First-principles data

| Formula | System | Theory | Remark | Result |
|---|---|---|---|---|
| wurtzite Al$_{0.67}$Sc$_{0.33}$N with 4.17% Lu on the cation sublattice | stress-free, one quasi-random Al30Sc16Lu2N48 cell, single domain | DFT-PBEsol | the same calculation in r2SCAN+rVV10 missed its lab check | piezoelectric strain constant d$_{33}$ 36.9 pm/V; piezoelectric strain constant d$_{31}$ -13.0 pm/V; piezoelectric strain constant d$_{15}$ -2.4 pm/V; d33,f piezo coefficient of a clamped thin film (c-axis direction) 16.60 pm/V |
| wurtzite Al$_{0.67}$Sc$_{0.33}$N with 4.17% Y on the cation sublattice | stress-free, one quasi-random Al30Sc16Y2N48 cell, single domain | DFT-PBEsol | the same calculation in r2SCAN+rVV10 missed its lab check | piezoelectric strain constant d$_{33}$ 35.8 pm/V; piezoelectric strain constant d$_{31}$ -12.7 pm/V; piezoelectric strain constant d$_{15}$ -2.6 pm/V; d33,f piezo coefficient of a clamped thin film (c-axis direction) 16.35 pm/V |
| Hf$_{0.25}$Zr$_{0.75}$O$_{2}$ in the polar orthorhombic phase (space group Pca2_1, No. 29) with uncompensated V_O on 6.25% of O sites | stress-free, one quasi-random Zr24Hf8O60 cell, single domain, axis 1 the long one and 3 along the polarization as counted from fluorite | DFT (LDA) | not checked against measurements | piezoelectric strain constant d$_{33}$ -6.9 pm/V; piezoelectric strain constant d$_{31}$ 0.5 pm/V; piezoelectric strain constant d$_{32}$ -2.4 pm/V; piezoelectric strain constant d$_{15}$ -1.8 pm/V; piezoelectric strain constant d$_{24}$ 8.2 pm/V; d33,f piezo coefficient of a clamped thin film (c-axis direction) -7.64 pm/V |
| Zn-Ta co-doped wurtzite GaN with 8.33% Zn and 4.17% Ta on the cation sites | stress-free, one quasi-random Ga42Zn4Ta2N48 cell, single domain | hybrid DFT (HSE06) | the same calculation in r2SCAN+rVV10 missed its lab check | piezoelectric strain constant d$_{33}$ 3.1 pm/V; piezoelectric strain constant d$_{31}$ -1.5 pm/V; piezoelectric strain constant d$_{15}$ -2.9 pm/V; d33,f piezo coefficient of a clamped thin film (c-axis direction) 2.25 pm/V |